DFT results

With GGA-PBEsol, we obtain for the band of the rock of CH3 bonded to C (mixed with the N-C stretch of CH2 bonded to C and N; C-C stretch of CH3 bonded to C; the lower in wavenumber of 2 such; one mode per cell) at the reacting site before the step O-H* + (O)2Hf(NEtMe)2* → (O)3Hf(NEtMe)* + HNEtMe (earlier: Hf(NEtMe)4 binds at O-H and loses NEtMe as HNEtMe, then the grafted group loses NEtMe as HNEtMe to another O-H) on amorphous SiO$_{2}$ with 4.1 OH/nm² (in-plane cell area of 1.5 nm²) (remark: not checked against measurements; one small patch, and a learned potential made the glass; rough, from few k-points) an infrared intensity per cell, sum of the two in-plane polarizations of 3.6 km/mol.